InAl2AsSb2 (Imm2, orthorhombic), (0 1 0) slab, 19.4 Å thick by TASK => ionisation energy 5.13 eV
Na2Tl3Br5, (100)-cut slab, film thickness ~13 Å, plane indexed on the ordered lattice, Cs replacing the outermost Tl atoms by HSE06 hybrid DFT => ionisation energy 5.18 eV
LaAs2 (P21/c), (001) surface, 15.2 Å film by r2SCAN meta-GGA => ionisation energy 3.64 eV
ordered Cd0.75Hg0.25S0.75Se0.25 (Cm, monoclinic), (0 1 0) slab, 10.4 Å thick by HSEsol => ionisation energy 6.41 eV
CsGaBiH (P3m1, trigonal), (11-20) slab, 9.1 Å thick by AM05 => ionisation energy 3.39 eV
CaPb2Te3, (010)-cut slab, approx. thickness 10 Å, Zn instead of the outermost Ca by r2SCAN meta-GGA => ionisation energy 4.71 eV
Fr2PdH6 (Fm-3m, cubic), (1 1 0) slab, 9.6 Å thick by DFT (PBEsol) => ionisation energy 4.95 eV
CoTeBr (C2/m, monoclinic), nanosheet, 3L by N12-SX => ionisation energy 5.45 eV
Ba2OsH6 (Fm-3m, cubic), (1 1 1) slab, 18.4 Å thick by N12-SX => ionisation energy 3.02 eV
ordered Mg0.4Cd0.6Te (Imm2, orthorhombic), (1 0 0) slab, 9.2 Å thick by TM => ionisation energy 5.59 eV
FeBi2SnO6 (P2_1/c, monoclinic), (0 1 0) slab, 9.0 Å thick by PBEsol+U => ionisation energy 4.98 eV
post-perovskite MgGeO3 (Cmcm), (110) surface, 5.4 Å film by DFT (PBEsol) => ionisation energy 5.91 eV
ScSe2 (P-1, triclinic), nanosheet, 3L by HISS+SOC => ionisation energy 6.83 eV
SnGeS3 (P2_1/c, monoclinic), nanosheet, 2L by r²SCAN+rVV10 => ionisation energy 5.73 eV
CsCuSe (Cmcm, orthorhombic), (1 0 0) slab, 5.4 Å thick by r²SCAN+rVV10+SOC => ionisation energy 2.21 eV
Pt3TeS4Se, nanosheet by rev-vdW-DF2 (remark: doubtful) => ionisation energy 5.47 eV